First-principles data

Q: What does PET-OMat-S (machine-learned potential) give for monoclinic Co4Pt3Mn2 [No. 12] (-3.6% isotropic strain within the (001) plane)?
A: The strain-induced change in total energy is 17.58 meV/atom and the average in-plane stress (σxx + σyy)/2 (tensile > 0) is -6.752 GPa.

Q: What does LDA give for hexagonal ordered W0.5Mo0.5SSe [No. 187]?
A: The effective mass of electrons is 0.61 m_0.

Task: estimate the B1WC result for Al2GeS [I-42d] (at 2 GPa).
Answer: calculated electronic band gap 1.82 eV

Q: What does HSE give for BaLuAuS2Te [Cmcm] (remark: doubtful: differences from other cells or methods may come from unequal k-meshes, smearings or other settings)?
A: The calculated electronic band gap is 1.39 eV.

Task: estimate the MS1 result for orthorhombic K2HfHF5 [No. 38].
Answer: lowest photon energy hν with α ≥ 10 μm⁻¹ 5.876 eV, reflectance R at λ = 589 nm 5.474 %, refractive index n (λ = 589 nm) 1.611, k at 589 nm 0.000, refractive index n (λ = 193 nm) 1.617 and k at 193 nm 0.825

Task: estimate the GGA-PBEsol result for tetragonal LaScRh2Te2 [No. 115].
Answer: calculated electronic band gap 0.56 eV

Q: What does GGA-PBEsol give for rhombohedral CuGeF6 [No. 148]?
A: The volume is 11.9 Å3/atom.

Task: estimate the HSE result for hexagonal ordered Cs2Rb0.5K0.5As [No. 189].
Answer: volume 46.0 Å3/atom

Q: What does r²SCAN+rVV10 give for monoclinic SnSi4O9 [No. 5] (at 1.5 GPa) (remark: doubtful)?
A: The orientationally averaged effective hole mass (harmonic average) is 2.675 m_0.

Q: What does rigid-ion Morse (force field) give for Mg2Co5O7 [Imm2] (remark: without LO-TO splitting)?
A: The ω_max(Γ) is 659 cm^-1.

Q: What does EAM (force field) give for tetragonal Ta7Mo [No. 123] (-1% isotropic strain within the (001) plane)?
A: The strain-induced change in total energy is 2.541 meV/atom and the average in-plane stress (σxx + σyy)/2 (tensile > 0) is -2.298 GPa.

Task: estimate the GGA-PBEsol result for hexagonal Hf3PdCu2Zn3 [No. 189].
Answer: calculated electronic band gap 0.00 eV